Computed values

We ran RPBE//rev-vdW-DF2 on cleavage of SiH2I2* into SiH2I* and I* on CsCl-structured RuSi(110) with Ru/Si termination and 14.4 preadsorbed Si per nm² (simulation cell of 0.97 nm² in the surface plane) (remark: the surface itself rearranges) and found that its reverse barrier height, Eb,rev, from products at infinite separation on the surface is 1.56 eV. We ran LAK ΔSCF on r2SCAN geometries on a Ga atom (with a share of the trapped electrons; neighbours O at 1.90, 1.90, 2.02 and 2.18 Å; nearest metal In at 2.65 Å; 1.71 Å from the defect) at an O vacancy with one H 3.3 Å away (charge -1; as H on metal; the missing O was bonded to 1 In and 2 Ga; the metals nearest to the vacant site are In at 1.5 Å, Ga at 1.7 Å, Ga at 2.7 Å, Ga at 3.5 Å and In at 3.7 Å) in amorphous InGaO_x (In/Ga = 1/1) (remark: not checked against measurements; a learned potential made the glass; metals trap two of the electrons, and in HSE06 such forms are almost never as stable as charge +1; without the cell's charged background, about 0.2 eV higher per unit of positive charge) and found that its XPS chemical shift ΔEb of the Ga 2p level relative to its mean in the defect-free film is -0.36 eV. When the Si–Mg complex (Si_In–Mg_In) in ZB InP (charge 0, Cs symmetry, local vibrational mode: the highest of 12 found about its light atoms, mainly a stretch of P-Si) is calculated with r2SCAN (remark: further local modes may be missing), the fraction of the mode's kinetic energy localized on the defect's Si atom is 0.60, the fraction of the mode's kinetic energy on a P atom 2.28 Å from the defect's Si atom is 0.28, the fraction of the mode's kinetic energy on a P atom 2.31 Å from the defect's Si atom is 0.07 and the tilt of the defect Si atom's oscillation direction away from ⟨111⟩ is 13 degrees. We ran r2SCAN+rVV10//rev-vdW-DF2 on the reaction SiCl* → Cl* + Si* on Ni-terminated δ-Ni2Si(100) (axes b < a < c) precovered with 3.8 SiCl per nm² (simulation cell of 1.05 nm² in the surface plane) (remark: the same calculation in rev-vdW-DF2 missed its lab check on clean surfaces' barriers; the clean surface's value is doubtful) and found that its change in transition-state energy from the clean surface, with both energies relative to the gas is 0.05 eV. We ran rev-vdW-DF2 on layer of O adatoms on the Al-terminated (10-11) surface of Ni2Al3 (simulation cell of 1.21 nm² in the surface plane) (remark: the surface itself rearranges; may be far too high, as forms that rebuild the surface were set aside) and found that its surface work function at 13.2 adsorbates/nm² is 4.93 eV, its layer-averaged Bader charge of the adsorbates at a surface density of 13.2 nm⁻² is -1.70 e, its surface work function at 15.7 adsorbates/nm² is 4.74 eV and its layer-averaged Bader charge of the adsorbates at a surface density of 15.7 nm⁻² is -1.67 e. When gaseous VCpF (name: (cyclopentadienyl)fluorovanadium) is calculated with G0W0@ωB97X-D3(BJ)//ωB97X-D3(BJ) (remark: not checked against measurements), the binding energy of occupied level 7 counted down from the HOMO, degenerate levels counted once is 13.6 eV, the binding energy of occupied level 8 counted down from the HOMO, degenerate levels counted once is 14.0 eV, the binding energy of occupied level 9 counted down from the HOMO, degenerate levels counted once is 14.3 eV, the binding energy of occupied level 10 counted down from the HOMO, degenerate levels counted once is 14.3 eV, the binding energy of occupied level 11 counted down from the HOMO, degenerate levels counted once is 18.1 eV and the binding energy of occupied level 12 counted down from the HOMO, degenerate levels counted once is 18.5 eV. We ran HSE06 on an O vacancy near the interface of SiO2 on strain-relaxed Si0.25Ge0.75(001) (5.4 Å into the amorphous SiO2 from interface 1, total charge 0, reaction: Si-Si + H2 → Si-H + H-Si) (remark: one path at one site in one model; not checked against measurements) and found that its energy of the initial state with respect to the neutral site plus free H2 is 0.22 eV, its saddle-point energy relative to the neutral site and H2 at infinite separation is 2.41 eV and its final-state energy, EFS, with the bare neutral site and H2 in the gas phase as the energy zero is -0.87 eV. We ran r2SCAN ΔSCF on r2SCAN+rVV10 geometries on an N atom (bonded to 2 C and Hf, and to Al of the surface; one of 2 alike) of adsorbed HfCp(NMe2)3 (with a ligand detached from its metal) on bare AlN (10-10) substrate (θ = 0.59 nm⁻²) (remark: its lab check passed, but had no case like this; partly dissociated, with a bond stretched by over 18%; at best metastable, as a reacted form is lower) and found that its N 1s core-level shift with respect to the substrate line is 2.62 eV, its N 1s XPS shift due to initial-state effects, measured from the substrate's own peak is 2.12 eV and its final-state component of the N 1s CLS (referenced to the substrate line) is 0.50 eV. When B on N's site in BN [F-43m] (charge +4, C3v symmetry) is calculated with HSE06 at r2SCAN's lattice, the interatomic distance d_B–N from the defect B, averaged over 3 adjacent N atoms is 1.570 Å. We ran optB88-vdW//rev-vdW-DF2 on adsorbed ScBr3 on Al3Sc(111) (mixed Al/Sc termination, CH3CH(CH2)CH3 precoverage 3.4 nm⁻²) (simulation cell of 1.16 nm² in the surface plane) (remark: the same calculation in rev-vdW-DF2 missed its lab check on clean surfaces; the layer rearranges into a higher form than its reference, and a lower one may exist) and found that its surface binding energy of the adsorbate, Eb (negative if bound) is -1.57 eV and its ΔE_ads relative to the clean surface (positive = weaker adsorption) is 1.72 eV. We ran r2SCAN on a Ga atom (bonded to 4 O; 3.24 Å from the defect) at interstitial H (charge +1; as a hydroxyl; nearest metals Zn at 2.3 Å, Zn at 2.5 Å, Zn at 2.8 Å, Ga at 3.1 Å and Zn at 3.1 Å) in amorphous In-Ga-Zn-O (In:Ga:Zn = 3:1:2) (remark: not checked against measurements; a learned potential made the glass; without the cell's charged background, about 0.2 eV higher per unit of positive charge; with the core hole its sign may differ) and found that its Ga 1s BE shift (initial state only) vs. mean Ga BE of the defect-free film is 0.08 eV and its initial-state ΔBE(Ga 1s) vs. the same atom without the defect is 0.04 eV. We ran r2SCAN on cleavage along a (111) plane doped with Mn at Cu sites in Cu [#225] (1 Mn per primitive in-plane unit cell (planar density 18.09 × 10¹⁴ cm⁻²), electrically neutral cell, fracture plane between layers originally 2.06 Å apart) and found that its tensile stress across the cleavage plane when rigidly opened by 2.2 Å is 4.27 GPa. We ran DLPNO-CCSD(T)/CBS//B3LYP-D4 plus ωB97M-V/SMD solvation on the aqueous cleavage of the Si-H bond of SiH(SiH3)F-H (a cluster model of silicon) by HF (3 further explicit waters, etchant at 1 mol/L, associative path) (remark: this method missed its lab check) and found that its Gibbs energy change ΔG for forming the prereaction complex from the separated reactants at 25 °C is 30.7 kJ mol⁻¹, its ΔGIM relative to the sum of the isolated reactants (adduct intermediate, T = 25 °C) is 46.0 kJ mol⁻¹, its free energy of the Si–H cleavage/H-transfer transition state TS2 at 25 °C relative to the reactants at infinite separation is 66.9 kJ mol⁻¹ and its relative Gibbs energy of the post-reaction complex (25 °C, separated reactants as zero) is -64.2 kJ mol⁻¹. When the aqueous cleavage of the Si-N bond of SiCl(OH)2-NHSiH3 (a cluster model of nitride with leftover Cl) by HO2⁻ (keeping its O-O bond) (associative pathway, 3 additional explicit waters, etchant concentration 1 mol/L) is calculated with DLPNO-CCSD(T)/CBS//B3LYP-D4 plus ωB97M-V/SMD solvation (remark: this method missed its lab check), the Gibbs energy change ΔG for forming the prereaction complex from the separated reactants at 25 °C is -26.3 kJ mol⁻¹, the G_rel of the 1st TS (forming Si–O bond, 25 °C, zero at separated reactants) is 20.4 kJ mol⁻¹, the ΔG(INT1, adduct) at 25 °C relative to separated reactants is -33.9 kJ mol⁻¹, the G(TS2) − G(separated reactants) for H transfer at 25 °C is 32.0 kJ mol⁻¹, the relative free energy at 25 °C of the adduct formed as the second intermediate, with the sum of the isolated reactants set to zero is 1.4 kJ mol⁻¹ and the Gibbs free energy of TS3 (H transfer) relative to the separated reactants at 25 °C is 25.1 kJ mol⁻¹. When a C atom (in a molecule with no bond to the surface; bonded to 2 H and 2 C; one of 2 alike) of intact adsorbed Ru(EtCp)2 on β-Si3N4(0001) (6.0 NH2/nm², 6.0 NH/nm²) (θ = 0.67 nm⁻²) is calculated with r2SCAN ΔSCF on r2SCAN+rVV10 geometries (remark: not checked against measurements), the core-level C 1s binding-energy shift (relative to C bonded to 2 H and 2 C in gaseous Ru(EtCp)2) is -1.03 eV, the initial-state part of the C 1s shift (relative to C bonded to 2 H and 2 C in gaseous Ru(EtCp)2) is -0.23 eV and the final-state (screening) part of the C 1s shift (relative to C bonded to 2 H and 2 C in gaseous Ru(EtCp)2) is -0.80 eV. When gaseous TiClBr2 (name: dibromochlorotitanium) is calculated with binary-encounter-Bethe (BEB) theory on Hartree-Fock orbitals with an ωB97M-V threshold (remark: not checked against measurements; its ionization threshold is unsure), the total EI cross section (10 eV) is 0.0495 Å², the total EI cross section (12 eV) is 0.241 Å² and the total EI cross section (15 eV) is 2.23 Å². We ran PBEsol on Zr-doped wurtzite AlN with Zr on 6.25% of cation sites and charge-compensating vacancies on 2.08% of cation sites ((0001) film, +3% biaxial strain, Al44Zr3N48 SQS cell, homogeneous polarization switching via the h-BN-like structure) (remark: the same calculation in r2SCAN+rVV10 missed its lab check; real films switch at far lower fields) and found that its forward-switching intrinsic Ec, from the steepest gradient of the energy–polarization path is 13.9 MV/cm and its intrinsic coercive field for backward switching, from the steepest slope of the energy path is 14.0 MV/cm. When interstitial N in bixbyite In2O3 (charge +2, spin 1/2, about C1 symmetry, nucleus: In with 5 O at 2.09 to 2.23 Å and 1 N at 2.29 Å, 2.29 Å from the atom with the most spin) is calculated with DD-PBE0 on HSE06 geometries (remark: the isotropic part lacks core polarization), the ¹¹⁵In isotropic hyperfine constant is 28.6 MHz and the anisotropic ¹¹⁵In hyperfine interaction constant b (A∥ = a + 2b) is 2.78 MHz. When F on O's site next to Si on Hf's site in monoclinic HfO2 [P21/c] (charge 0, spin 1/2, on the O site with 3 Hf at a mean 2.08 Å, about C1 symmetry, nucleus: O with 3 Hf at 2.08 to 2.18 Å, 2.44 Å from the atom with the most spin) is calculated with HSE06, the isotropic hyperfine interaction with the oxygen-17 nucleus is -63.8 MHz, the axial component of the ¹⁷O hyperfine tensor, (A∥ − A_iso)/2 is -6.78 MHz, the electric quadrupole interaction constant eQV_zz/h of O-17 is 0.55 MHz, the η is 0.76, the N↑ − N↓ in the atom's Voronoi cell is 0.061 electrons and the s contribution to the site's PAW-sphere spin magnetisation is 0.007 electrons. We ran rev-vdW-DF2 on r2SCAN+rVV10 geometries on the reaction Si-O + HF → Si-F + H-O of one molecule with one Si-O bond in Na2Si2O5 glass (at a typical Si–O–Si linkage of 128°, breaking bond 1.67 Å, target Si bonded to 4 O, leaving O to 2 Si) (remark: the same calculation in r2SCAN+rVV10 missed its lab check on reaction energies; a learned potential made the glass; other bonds change too; the search is unsure in glasses with a metal) and found that its ΔEr with respect to the isolated gas molecule and the empty glass host (exothermic if < 0) is -0.29 eV. We ran HSE06 on r2SCAN+rVV10 geometries on wurtzite Al0.67Sc0.33N with Ca on 8.33% of the cation sites and Ti on 8.33% of the cation sites (stress-free, one quasi-random Al24Sc16Ti4Ca4N48 cell) (remark: this method missed its lab check) and found that its calculated bandgap (counting any defect levels) is 2.8 eV. When an N atom (bonded to 2 C and Hf, and to Ti of the surface; one of 2 alike) of intact adsorbed Hf(NMe2)4 on hydroxylated anatase TiO2(001) at a terminal OH coverage of 4.7 nm⁻² (θ = 0.78 nm⁻²) is calculated with PBEsol ΔSCF on r2SCAN+rVV10 geometries (remark: its lab check passed, but had no case like this; the real surface's full reconstruction is left out; at best metastable, as a reacted form is lower), the N 1s core-level binding energy (CLBE, from the surface's pre-adsorption vacuum level, aligned to one measured peak) is 403.45 eV. When an added O atom (bonded to 1 H at 0.96 Å and 1 Si at 1.64 Å with an angle of 119°; 0.4 Å into the amorphous SiO2 from the Si0.75Ge0.25/SiO2 interface at the channel's upper face) at a Si dangling bond (backed by one Ge, one O and one Si) with added OH (charge 0; 0.2 Å into the amorphous SiO2 from the Si0.75Ge0.25/SiO2 interface at the channel's upper face) in a stack of HfO2/SiO2 dielectric stack on the (001) surface of Si0.75Ge0.25 constrained in plane to the Si lattice constant is calculated with r2SCAN ΔSCF on HSE06 geometries (remark: atoms' shifts narrowly missed their lab check; one small model of the interface; the alloy is an ordered stand-in), the O 1s BE shift vs. the mean BE inside defect-free a-SiO2 on the channel's top surface is -0.52 eV. We ran PBEsol ΔSCF on r2SCAN geometries on an N atom (bonded to 6 Ti at 2.05 to 2.11 Å; 3.0 Å from the defect's centre; 1.1 Å into the electrode from the electrode's outer plane that the polarization points towards) at F on N's site (1.0 Å into the electrode from the electrode's outer plane that the polarization points towards) in a stack of o-Hf0.5Zr0.5O2 layer with TiN(111) contacts on both sides and a surplus of 5.6 O atoms per nm² (remark: atoms' shifts narrowly missed their lab check; one small model of the interface; the oxide has a head-to-head domain wall) and found that its N 1s chemical shift relative to the same atom in the absence of the defect is 0.21 eV, its initial-state term of ΔEB(N 1s) relative to the same atom in the defect-free model is 0.16 eV and its N 1s chemical shift due to final-state effects, relative to the same atom in the defect-free system is 0.05 eV. We ran r2SCAN on an O atom (bonded to 4 Zn; 2.94 Å from the defect) at interstitial H (charge -1; as H on metal; nearest metals Zn at 1.7 Å, Zn at 1.7 Å, Ga at 2.9 Å, Zn at 3.1 Å and Ga at 3.4 Å) in amorphous In-Ga-Zn-O (In:Ga:Zn = 1:3:6) (remark: such values missed their lab check; a learned potential made the glass; usually not the lowest form at this charge) and found that its electric quadrupole coupling constant C_Q of the O-17 nucleus is -2.13 MHz and its quadrupole asymmetry parameter η is 0.43. When a bilayer of WSiGeN4 (N-Ge-N-W-N-Si-N from the bottom) on WSi2N4 in AbBcBbA CbBaBbC stacking (sites lettered from the bottom, anions in capitals, strained to a common lattice) is calculated with HSE06 on r2SCAN+rVV10 geometries (remark: not checked against measurements), the calculated bandgap is 1.9 eV. We ran HSE06 on r2SCAN+rVV10 geometries on polar orthorhombic (Pca21) Hf0.5Zr0.5O2 with C on 1.56% of the anion sites and compensating vacancies on 1.56% of the O sites (zero stress, single Hf16Zr16CO62 SQS, lowest-energy unconstrained switching path found, 32 f.u. reversed) and found that its calculated bandgap (at the transition state) is 4.0 eV. We ran HSE06 on r2SCAN geometries on a Zn atom (bonded to 4 O; 2.44 Å from the defect) at interstitial H (charge -1; as H on metal; nearest metals In at 1.8 Å, Zn at 2.4 Å, Zn at 2.5 Å, In at 2.8 Å and Zn at 3.0 Å) in amorphous In-Ga-Zn-O (In:Ga:Zn = 2:1:3) (remark: such values missed their lab check; a learned potential made the glass; usually not the lowest form at this charge) and found that its nuclear quadrupole coupling constant C_Q of ⁶⁷Zn is 27.2 MHz. We ran r2SCAN+rVV10 on one H2 molecule in LaAlO3 glass (most stable site in a single supercell, center 2.38 Å from the nearest unperturbed host atom, shortest guest–host distance d(H–O) = 2.18 Å, static) (remark: a learned potential made the glass; a lower site may be missing) and found that its harmonic wavenumber ν̃ of the highest-frequency guest mode in a rigid glass matrix is 4060 1/cm, its 2nd highest harmonic normal-mode frequency of the gas species with the glass network fixed is 980 1/cm, its 3rd highest harmonic frequency from the guest-only partial Hessian is 770 1/cm, its ω_harm of the guest (4th highest mode, fixed host) is 630 1/cm, its ω_harm of the guest (5th highest mode, fixed host) is 380 1/cm and its ω_harm of the guest (6th highest mode, fixed host) is 270 1/cm. We ran r2SCAN with HSE06 band edges on Ir on Mg's site in MgZn3Se4 [P-43m] (an ordered alloy, in the growth that favours it most, with chemical potentials relative to the elements of 0 eV for Ir and -2.32 eV for Mg) (remark: an unsure finite-size correction; not checked against measurements) and found that its E_form at the VBM (q = +3) is 0.87 eV. When thermal ALD of Ni on Ni(111) from NiCp(NO), then H2 (doses: 10 Pa for 2 s then 100 Pa for 10 s, with 5 s purges) is calculated with a mean-field microkinetic model on r2SCAN+rVV10//rev-vdW-DF2 (worse than guessing on published processes) (remark: this model missed its lab check; the model has no sink for the precursor's carbon, so any that stays limits growth), the minimum ALD-window substrate temperature (50–400 °C scanned) is 250 °C. When tetragonal P42/nmc Hf0.5Zr0.5O2 with Ho substituting 12.5% of the cation sites and charge-compensating vacancies on 3.12% of the O sites (0 GPa, Hf14Zr14Ho4O62 quasirandom supercell, single configuration) is calculated with r2SCAN (remark: not checked against measurements; the tetragonal cell is distorted, and is tetragonal only on average), the average high-frequency dielectric constant ε∞ is 4.78.